First-principles data

According to r2SCAN, the MoTa$_8$(100) surface (space group I4/mmm, #139) (film thickness 14.7 Å) has a surface energy per unit area of 2.68 J m⁻².

At the HSE06 level, the (100) surface of Sn4GeTe5 (space group I4) (4.9 Å film) shows a surface energy per unit area of 0.23 J m⁻².

According to PBEsol, the (110) surface of Ba2Pt3 (space group Cmce) (4.9 Å film) has a surface energy per unit area of 1.02 J m⁻².

At the r2SCAN+rVV10 level, the Al$_3$AsSb$_2$(100) surface (space group I$\bar{4}$m2, #119) (film thickness 6.4 Å) shows a surface energy per unit area of 0.84 J m⁻².

At the HSE06 level, the VZnO$_3$(001) surface (space group P$\bar{1}$, #2) (film thickness 19.9 Å) shows a surface energy per unit area of 0.49 J m⁻².

At the PBEsol level, the (10-10) surface of Zr3Co2PtAl3 (space group P-62m) (6.0 Å film) shows a surface energy per unit area of 2.33 J m⁻².

At the rMS-RPBEl level, the Ti$_2$NbSiC$_4$(11$\bar{2}$0) surface (space group P3m1, #156) (film thickness 8.1 Å) (remark: doubtful: it includes the strain energy of another functional's geometry) shows a surface energy per unit area of 1.76 J m⁻².

According to PBEsol, the AgHfGe$_2$(101) surface (space group P4/nmm, #129) (film thickness 3.6 Å) has a surface energy per unit area of 1.52 J m⁻².

At the PBEsol level, the (110) surface of PtAuAg2 (space group Pmm2) (9.2 Å film) shows a surface energy per unit area of 1.19 J m⁻².

According to PBEsol, the (010) surface of MoCoNi2Si5 (space group Imm2) (3.8 Å film) has a surface energy per unit area of 1.84 J m⁻².

According to r2SCAN, the MnPdLaGe$_2$(100) surface (space group I$\bar{4}$m2, #119) (film thickness 6.4 Å) (remark: doubtful: it includes the strain energy of another functional's geometry) has a surface energy per unit area of 1.48 J m⁻².

At the HSEsol level, the Ir$_8$Mg(100) surface (space group I4/mmm, #139) (film thickness 8.2 Å) (remark: doubtful: it includes the strain energy of another functional's geometry) shows a surface energy per unit area of 3.45 J m⁻².

At the HSE06 level, the CuYSrSe$_3$(001) surface (space group P2$_1$/m, #11) (film thickness 8.7 Å) shows a surface energy per unit area of 0.37 J m⁻².

According to PET-OMat-S+D3(BJ) (machine-learned potential), the (100) surface of BaPb2F5I (space group P4/nmm) (6.0 Å film) has a surface energy per unit area of 0.56 J m⁻².

At the AM05 level, the AlCo$_2$Ta$_2$(100) surface (space group P4/mbm, #127) (film thickness 6.8 Å) (remark: doubtful: it includes the strain energy of another functional's geometry) shows a surface energy per unit area of 3.04 J m⁻².

According to BLYP, the Ag$_3$Sc$_2$Mg$_2$(0001) surface (space group R$\bar{3}$m, #166) (film thickness 14.2 Å) (remark: doubtful: it includes the strain energy of another functional's geometry) has a surface energy per unit area of 0.52 J m⁻².

According to vdW-DF-cx, the (010) surface of Rh5Sn (space group C2/m) (7.8 Å film) (remark: doubtful: it includes the strain energy of another functional's geometry) has a surface energy per unit area of 2.45 J m⁻².

At the r2SCAN level, the (100) surface of SrCo2Ga2 (space group I4/mmm) (8.3 Å film) shows a surface energy per unit area of 1.06 J m⁻².

At the r2SCAN+D4 level, the ordered Mg$_{0.5}$Zn$_{0.5}$S(110) surface (space group I$\bar{4}$2d, #122) (film thickness 3.9 Å) shows a surface energy per unit area of 0.60 J m⁻².

At the HSE06 level, the Zn$_2$AgBa(11$\bar{2}$0) surface (space group R3m, #160) (film thickness 4.5 Å) (remark: doubtful: it includes the strain energy of another functional's geometry) shows a surface energy per unit area of 0.61 J m⁻².

According to rMS-RPBEl, the (010) face of roterbärite (BiPdCuSe$_3$) (film thickness 7.9 Å) (remark: doubtful: it includes the strain energy of another functional's geometry) has a surface energy per unit area of 0.38 J m⁻².

At the r2SCAN+D3(BJ)-ATM level, the Sn$_5$Te$_6$(110) surface (space group C2/m, #12) (film thickness 18.6 Å) shows a surface energy per unit area of 0.30 J m⁻².

According to PBEsol+D3(BJ), the (100) surface of In4AlN5 (space group I-4m2) (5.1 Å film) (remark: doubtful: it includes the strain energy of another functional's geometry) has a surface energy per unit area of 1.99 J m⁻².

At the PBEsol level, the CoW$_2$(101) surface (space group I4/mcm, #140) (film thickness 9.2 Å) shows a surface energy per unit area of 3.73 J m⁻².